Computed values

r2SCAN+rVV10 predicts that a surface Hf atom (bonded to 5 O, and to F of the adsorbate; 0.9 Å below the adsorbate-free surface's top heavy atom; one of 2 alike) beside reacted XeF2 (split into Xe (on Hf) and 2 × F (on Hf)) on bare m-HfO2(001) surface (coverage 0.95 per nm²) (remark: the surface is metastable, as it has a lower form; other products may be lower) has a shortest bond length Hf-O of 1.98 Å, a longest bond length Hf-O of 2.25 Å and a bond length Hf-F (to the adsorbate) of 2.16 Å.